Calculated properties

[ωB97M-V//ωB97X-D3(BJ)] gaseous Ti(NH3)⁺, cation of: amminetitanium: ground state multiplicity M = 4
[ωB97M-V//PBE0-D3(BJ)] gaseous Rh(EtCp)(CO)2: electronic ground-state spin multiplicity = 1
[ωB97M-V//ωB97X-D3(BJ)] gaseous CoI(CO)2: multiplicity of the most stable spin state = 3
[ωB97M-V//ωB97X-D3(BJ)] gaseous MoCl⁺, cation of: molybdenum monochloride: ground state multiplicity M = 5
[ωB97M-V//ωB97X-D3(BJ)] gaseous W(CO)(N2)⁻, anion of: carbonyl(dinitrogen)tungsten (remark: spin-contaminated): ground state multiplicity M = 2
[ωB97M-V//ωB97X-D3(BJ)] gaseous TiCp(OH), name: (cyclopentadienyl)(hydroxo)titanium: ground state multiplicity M = 3
[ωB97M-V//ωB97X-D3(BJ)] gaseous WHF3, name: trifluorohydridotungsten: ground state multiplicity M = 3
[ωB97M-V//ωB97X-D3(BJ)] gaseous BFBr⁻, anion of: bromofluoroboron: ground state multiplicity M = 1
[ωB97M-V//ωB97X-D3(BJ)] gaseous Mo(PMe3)2⁻, anion of: bis(trimethylphosphine)molybdenum (remark: a ground state's spin is unsure; more diffuse functions might bind the anion more; the ion is at best metastable): ground state multiplicity M = 6
[ωB97M-V//ωB97X-D3(BJ)] gaseous HfCp2H⁺, cation of: bis(cyclopentadienyl)hydridohafnium: ground state multiplicity M = 1
[ωB97M-V//ωB97X-D3(BJ)] gaseous InH(NH3), name: amminehydridoindium: ground state multiplicity M = 1
[ωB97M-V//ωB97X-D3(BJ)] gaseous YH2⁻, anion of: yttrium dihydride: ground state multiplicity M = 1
[ωB97M-V//ωB97X-D3(BJ)] gaseous IrO(C2H4)Cp: multiplicity of the most stable spin state = 1
[ωB97M-V//ωB97X-D3(BJ)] gaseous TiCl(OH)⁻, anion of: chloro(hydroxo)titanium: ground state multiplicity M = 2
[ωB97M-V//ωB97X-D3(BJ)] gaseous ZrMeCl, name: chloro(methyl)zirconium (remark: a ground state's spin is unsure): ground state multiplicity M = 3
[ωB97M-V//ωB97X-D3(BJ)] gaseous NiHBr⁺, rearranged, cation of: bromohydridonickel: ground state multiplicity M = 2